Computed values

Calculations on As substituting for Si at the metastable form of the coincidence interface of Si-terminated NiSi2(111) with O-terminated α-quartz SiO2(0001) (substituting for Si 0.7 Å from the interface plane, one solute atom per 0.88 nm², matched at 7:4 surface cells, rotated by 19.1°, SiO₂ strained by 2.4% and 2.4%) with r2SCAN (remark: not checked against measurements; an idealized interface, with no sites tried inside the SiO2; the partner has distorted; the clean interface may be only metastable) yield an energy of the segregated solute minus that of the solute on a substitutional site in bulk NiSi₂ of -1.05 eV.
Calculations on the etch step (*N)3Si(NH2) + HF(g) + H2O(g) → (*N)2SiF(NH2) + *NH + H2O(g) (HF breaking the Si-N back bond, with H2O as the proton's relay) on amorphous Si₃N₄ with NH₂ and NH surface densities of 4.3 and 4.3 nm⁻² (Si site with initial Si-N bond lengths of 1.72, 1.75, 1.77 and 1.77 Å, cleavage of the 1.77 Å bond, 1.16 nm² surface cell) with rev-vdW-DF2//r²SCAN+rVV10 (remark: r2SCAN+rVV10 missed its lab check on barriers; a higher saddle may lie on the way; a lower path may exist; its edge-sharing tetrahedra may be unusually reactive; one patch of a glass that a learned potential made; one site of one small amorphous model; the product has a lower form; the surface is metastable, as it has a lower form) yield a backward activation energy E_a,b (adsorbed products as reference) of 1.78 eV.
Calculations on the adsorbed product of the step OH* + NH3 → NH2* + H2O on hydroxylated β-Ga2O3(010), with 5.8 terminal OH and 5.8 bridging OH per nm² (coverage 0.73 per nm²) with r²SCAN on r²SCAN+rVV10 geometries (remark: the product may have lower forms) yield a vacuum-level shift upon adsorption (vs. the adsorbate-free surface) of -0.04 eV.
With BEEF-vdW on rescaled rev-vdW-DF2 geometries, we obtain for Nb-doped Mo(100) (one substitutional dopant, site 3.0 Å below the surface) (remark: the same calculation in rev-vdW-DF2 missed its lab check on pure metals) an energy to replace one molybdenum atom with niobium using the elemental solids as reservoirs of -0.38 eV and an E_seg (vs. equivalent site 4.6 Å deep, negative when this site is preferred) of -0.17 eV.
With PBEsol, we obtain for O diffusion in bulk hcp Ti (remark: the same calculation in r2SCAN missed its lab check) a relative stability of substitutional O (energy above the lowest-energy O state there) of 2.24 eV and a relative energy of interstitial O, referenced to the most stable O state there of 0.00 eV.
With HSE06-D3(BJ)//r²SCAN+rVV10, we obtain for the reaction Ba(C2H5)* + F* + C2H6(g) → Ba(C2H5)2* + HF(g) at a top Ba atom (originally bonded to 7 F) on BaF₂ (111) surface (1.48 nm^2 surface supercell) (remark: not checked against measurements) an energy of reaction for ligand uptake of 3.09 eV.
Calculations on the vapor-phase oxidative addition (OA) step IrH(PF₃)₃ + H₂O → IrH₂(OH)(PF₃)₃ with ωB97X-D3(BJ) yield a Hirshfeld stockholder charge of the first reactant's iridium atom of -0.23 e, a separation between the O and H atoms of the second reactant's reacting bond of 0.96 angstrom, a Mayer bond order of the reacting O-H bond in the second reactant of 1.00 and a Hirshfeld charge of the oxygen atom in the second reactant of -0.33 e.
With r2SCAN, we obtain for an O atom (bonded to 1 In and 2 Zn; 4.00 Å from the defect) at interstitial H (charge +1; as a hydroxyl; nearest metals Ga at 2.5 Å, In at 2.6 Å, In at 2.6 Å, In at 2.9 Å and In at 3.1 Å) in amorphous In-Ga-Zn oxide (In:Ga:Zn = 5:1:3) (remark: such values missed their lab check; a learned potential made the glass) a nuclear quadrupole coupling constant C_Q of ¹⁷O of 4.41 MHz and an electric-field-gradient (EFG) asymmetry η of 0.33.
With r²SCAN+rVV10//rev-vdW-DF2, we obtain for the reaction HfCp2(NH)Cl* → HfCp2NCl* + H* on Hf/N-terminated HfN(100) (remark: this method puts whole depositions too far uphill) a reaction energy with each species adsorbed separately of 0.13 eV.
Calculations on the gas-phase ligand exchange Ta((CH3)3CN)(N(CH3)2)3 + AlH(CH3)2 → TaH((CH3)3CN)(N(CH3)2)2 + Al(N(CH3)2)(CH3)2 with collision-limit rate theory on r²SCAN-D4//ωB97X-D3(BJ) (remark: not checked against measurements; no saddle was found, and the real rate may be far lower; the pair may be trapped as a complex) yield a log10 of an upper bound on the high-pressure-limit rate coefficient in cm³ molecule⁻¹ s⁻¹ at 100 °C of -9.5, a log10 of an upper bound on the high-pressure-limit rate coefficient in cm³ molecule⁻¹ s⁻¹ at 200 °C of -9.5, a log10 of an upper bound on the high-pressure-limit rate coefficient in cm³ molecule⁻¹ s⁻¹ at 300 °C of -9.4 and a log10 of an upper bound on the high-pressure-limit rate coefficient in cm³ molecule⁻¹ s⁻¹ at 400 °C of -9.4.
Calculations on Y-doped layered hexagonal ZnO with charge-compensating cation vacancies (Y on 8.33%, vacancies on 4.17% of cation sites), layers held flat (fully relaxed, single Zn₄₂Y₄O₄₈ SQS) with r2SCAN (remark: not checked against measurements) yield an a of 3.457 angstrom and a unit-cell parameter c of 4.497 angstrom.
With r2SCAN, we obtain for the (100) surface of Al₂Cu (space group I4/mcm, No. 140) (C16 structure, 18.0 Å slab, relaxed in the 1×1 cell, a cut that shares one atomic plane's atoms between the two sides, with Al outermost on both sides, on one of the slab's two faces, for the Al atom 0.78 Å below the outermost atom) an out-of-plane displacement Δz from the bulk site (positive outward) of -0.02 angstrom, a lateral atomic relaxation from the bulk-truncated position of 0.07 angstrom, a q_Bader of 0.69 e and a shortest Al-Cu interatomic distance of 2.554 angstrom.
Calculations on the aqueous oxidation of the Si-Si bond of SiH(SiH3)F-SiH3 (a cluster model of silicon) by H2O2 with HCl (3 further explicit waters, etchant at 1 mol/L, its parts already together, multistep oxidation) with r²SCAN-D4/SMD//B3LYP-D4 (remark: this method missed its lab check) yield a reactant-complex free energy at 25 °C, referenced to the free reactants of 15.2 kJ mol⁻¹, a ΔG(INT) vs. separated reactants (adduct, 25 °C) of 55.6 kJ mol⁻¹, a Gibbs energy of the second transition state relative to the separated reactants (2 Si-O bonds form, Si-Si breaks, O-O breaks and H transfer, 25 °C) of 61.3 kJ/mol and a ΔG(separated reactants → product complex) at 25 °C of -498.6 kJ mol⁻¹.
With r2SCAN, we obtain for an O atom (neighbours Ga at 1.87 Å (which has 4 O), Ga at 1.91 Å (3 O), In at 2.24 Å (6 O); 5.46 Å from the defect) at an O vacancy holding one H (charge 0; as H on metal; the missing O was bonded to 1 In, 2 Ga and 1 Zn; nearest metals Ga at 1.8 Å, Ga at 2.2 Å, In at 2.4 Å, Zn at 2.9 Å and Ga at 3.6 Å) in a-InGaZnO (In:Ga:Zn = 2:3:1) (remark: a learned potential made the glass; it may ionize in a larger cell; this form is never the stable one in HSE06) a s-orbital spin population in the atom's PAW sphere of 0.009 electrons and a p-electron spin moment of the atom within its PAW sphere of 0.037 electrons.
Calculations on an O atom (bonded to 1 Si at 1.80 Å and 2 Al at 1.84 to 1.95 Å; 1.8 Å from the defect's centre; 1.6 Å into the amorphous Al2O3 from the interface) at a Si dangling bond (backed by two Si and one O) (charge +1; 0.1 Å into the Si from the interface) in a stack of Al₂O₃/Si(001) with r²SCAN ΔSCF on HSE06 geometries (remark: atoms' shifts narrowly missed their lab check; one small model of the interface) yield a defect-induced shift in the O 1s binding energy of the same atom of 2.25 eV.
With RPBE on rescaled r²SCAN geometries, we obtain for a freestanding 3.02-nm-thick (0001)-oriented thin film of MoP (space group P6̄m2, No. 187) (19 atomic layers, Mo-terminated on both sides, ordered O adlayer of 5.5 atoms/nm² on the top surface) (remark: not checked against measurements) a surface binding energy per adsorbed O atom with respect to ½ O₂ (negative if favourable, not ZPE-corrected) of -3.82 eV.
Calculations on the Ti-Zn pair (Ti_In–Zn_In) in cubic In₂O₃ (ground-state structure at each charge state q) with HSE06 (remark: not checked against measurements) yield a relaxation volume of the defect with charge 0 of -10.0 Å3, a min. slope of formation energy vs. (001) biaxial tensile strain across orientational variants of the defect, charge 0 of 94 meV/%, an upper bound over defect orientations of the formation energy change per unit tensile biaxial strain in the (001) plane, defect charge 0 of 119 meV/%, a strain derivative of the defect formation energy for uniaxial stress along [110] (tensile strain positive), charge state 0, minimum over defect orientations of 14 meV/% and a strain derivative of the defect formation energy for uniaxial stress along [110] (tensile strain positive), charge state 0, maximum over defect orientations of 66 meV/%.
Calculations on Ir diffusion via vacancies in AlOs (space group Pm3̄m, No. 221) (substitutional on the Os site, paired with V_Os) with PBEsol on r²SCAN geometries (remark: not checked against measurements) yield an impurity–vacancy binding energy (positive if attractive) of 0.09 eV.
With r2SCAN, we obtain for an O atom (bonded to 1 Ga and 3 Zn; to 1 Ga and 2 Zn without the defect; 3.87 Å from the defect) at an O vacancy (charge 0; the missing O was bonded to 1 Ga and 3 Zn; nearest metals Ga at 1.6 Å, Zn at 1.7 Å, Zn at 2.6 Å, Zn at 2.8 Å and Ga at 3.2 Å) in amorphous Ga-Zn oxide (Ga:Zn = 1:5) (remark: not checked against measurements; a learned potential made the glass; with the core hole its sign may differ) an initial-state oxygen 1s core-electron binding energy minus its mean value in the film without defects of 0.11 eV and a defect-induced initial-state shift in the O 1s binding energy of the same atom of 0.27 eV.
Calculations on InAlP2 (P-4m2) with O on 1.56% of the P sites (3.4×10²⁰ cm⁻³) (ordered alloy, periodic array of neutral dopants, at the undoped r2SCAN lattice, no spin-orbit coupling) with LAK on r²SCAN geometries (remark: not checked against measurements) yield a doping-induced valence band edge shift (aligned at the host cores) of -0.017 eV, a spectral weight retained by the valence band edge of 95 %, an O contribution to the valence band maximum of 0.2 %, a VB edge exchange splitting (minority spin minus majority spin) of 0.004 eV, an E_C(doped) − E_C(undoped) with the host cores aligned of 0.042 eV and a fraction of spectral weight preserved at the conduction band edge of 95 %.
Calculations on the ligand transfer F* + AlH(CH3)2 → H* + AlF(CH3)2, which hands H to a top Al atom (originally bonded to 2 O and 2 F) on fluorinated alpha-Al₂O₃(0001), 10.2 F/nm² (1.37 nm^2 surface supercell) with ωB97M-V//r²SCAN+rVV10 (remark: r2SCAN+rVV10 missed its lab check on barriers; a higher saddle may lie on the way; a lower path may exist; the saddle may be that of another motion; the starting site has a lower form) yield an E_a from the adsorbed state of 0.17 eV, a ΔE_TS (relative to the separated reactants) of -1.60 eV, a transition-state energy relative to the adsorbed products of 0.58 eV and an overall barrier including desorption (largest rise from any state to a later one) of 1.92 eV.
Calculations on a C atom (bonded to 3 H and C; C-C 1.49 Å; one of 4 alike) of intact adsorbed Ir(acac)3 on adsorbate-free Ir(111) (0.63 nm⁻² coverage) with PBEsol ΔSCF on r²SCAN+rVV10 geometries (remark: not checked against measurements) yield a core-level C 1s binding-energy shift (relative to C bonded to 3 H and C in gaseous Ir(acac)3, after adding the adsorbate-free surface's work function) of 0.05 eV.
Calculations on the reaction Rh(C2H4)2(acac)* → Rh(C2H4)2* + acac* on Rh(111) precovered with 6.4 CH3 per nm² (1.57 nm² cell, acac: acetylacetonate) with harmonic transition-state theory on RPBE//rev-vdW-DF2 (remark: the barrier may be too high, as the path starts above the reactants' lowest state; the saddle is mainly another motion than the bond's breaking; may be too fast, as any rise to the separated fragments isn't counted) yield a log10 of the reactive uptake coefficient at 300 °C, excluding site blocking by the layer of -45.7.
Calculations on the reaction Hf-O + H2S → Hf-SH + H-O of one molecule with one Hf-O bond in amorphous HfSiO4 (at one 2.02 Å bond picked as typical, with the attacked Hf bonded to 6 O, and the leaving O to 3 Hf at angles of 113° and 147° to the bond) with r²SCAN+rVV10 (remark: this method missed its lab check on reaction energies; a learned potential made the glass; other bonds change too; the search is unsure in glasses with a metal; the attacked bond doesn't fully break; includes a lasting rearrangement of the glass) yield a product-state energy with the free molecule plus empty glass as the zero of energy (negative = more stable) of 0.64 eV.
With HSE06, we obtain for Si on Hf's site next to Ta on Hf's site in HfZrO4 (space group Pc) (polar orthorhombic phase, Hf and Zr in alternate (001) planes, charge 0, spin 1/2, about C1 symmetry, nucleus: Si with 4 O at 1.64 to 1.69 Å, part of the defect, 4.16 Å from the atom with the most spin) (remark: this charge is never the stable one; the isotropic part lacks core polarization) an isotropic ²⁹Si hyperfine parameter A_iso of -0.04 MHz and a b(²⁹Si) (A∥ = a + 2b) of -0.20 MHz.
With r²SCAN+rVV10, we obtain for a C atom (in C2H4; bonded to 2 H and C, and to Si of the surface) of reacted C2H4 (turned into C3H7 (with CH3 from the slab, on Si)) on CH₃-terminated Si(111) (one CH₃ per surface Si atom) (0.87 nm⁻² coverage) (remark: other products may be lower) a d_C-H of 1.09 angstrom, a C–C bond length of 1.52 angstrom, an adsorbate–substrate bond distance d(C–Si) of 1.92 angstrom and a vertical distance above the highest heavy atom of the adsorbate-free surface of 0.0 angstrom.
Calculations on W on Hf's site next to a vacancy of O in monoclinic HfO2 (space group P21/c) (charge 0, spin 1, on the O site with 4 Hf at a mean 2.20 Å, about C1 symmetry, nucleus: Hf with 6 O at 2.06 to 2.19 Å, 3.32 Å from the atom with the most spin) with HSE06 yield a spin-up minus spin-down electron count in the atom's Voronoi cell of -0.009 electrons, a s-orbital spin population in the atom's PAW sphere of -0.001 electrons, an atomic p spin population ρ_p (PAW sphere) of -0.001 electrons and an atomic d spin population ρ_d (PAW sphere) of 0.003 electrons.
With rev-vdW-DF2, we obtain for SiH3SiH2SiH2 adsorbed on Si-terminated tetragonal MoSi2(112) precovered with 3.6 (Cp) per nm² (1.65 nm² cell) (remark: the layer rearranges into a higher form than its reference, and a lower one may exist; the search may have missed a lower arrangement of the layer) a q_ads (Bader) of -0.01 e, a work-function difference between the surface with and without the adsorbate of 0.08 eV and a highest harmonic vibrational frequency of the adsorbate of 2160 cm-1.
Calculations on B_i near the SiO₂/Si₃N₄ interface (1.1 Å into the amorphous Si3N4 from interface 2, bonded to 1 N + 2 O at charge +3, bonded to 1 N + 1 O + 1 Si at charge -1) with HISS (remark: one site in one model; includes a wider rearrangement of the stack; not converged with the cell's size; the same calculation in HSE06 missed its lab check) yield an effective correlation energy U for defect charge q = 0 of -1.55 eV.
With r2SCAN, we obtain for an O atom (bonded to 1 In and 2 Ga; 3.07 Å from the defect) at interstitial H (charge -1; as H on metal; nearest metals Ga at 1.6 Å, Ga at 1.8 Å, Ga at 2.8 Å, In at 3.0 Å and Ga at 3.2 Å) in a-InGaZnO (In:Ga:Zn = 1:2:1) (remark: such values missed their lab check; a learned potential made the glass; usually not the lowest form at this charge) a nuclear quadrupole coupling constant C_Q of ¹⁷O of 3.96 MHz and an electric-field-gradient (EFG) asymmetry η of 0.64.
With PBEsol on HSE06 geometries, we obtain for the Al-Zr pair (Al_La–Zr_La) in hexagonal La₂O₃ (charge 0, spin 1/2, about Cs symmetry, nucleus: La with 7 O at 2.37 to 2.78 Å, 6.43 Å from the atom with the most spin, mean of 2 alike) (remark: this charge is never the stable one) a spin-up minus spin-down electron count in the atom's Voronoi cell of 0.003 electrons.
With PBEsol, we obtain for the band of the O-H stretch of weakly hydrogen-bonded OH bonded to two Zn (one mode per cell) at the reacting site before the step O-SiH3* + H2O → O-SiH2(OH)* + H2 (earlier: SiH3(NiPr2) binds at O-H and loses NiPr2 as HNiPr2) on a-InGaZnO₄ terminated by OH at an areal density of 6.9 nm⁻² (supercell cross-section 1.2 nm²) (remark: not checked against measurements; one small patch, and a learned potential made the glass) a per-cell infrared absorption intensity for light polarized normal to the surface of 18 km/mol.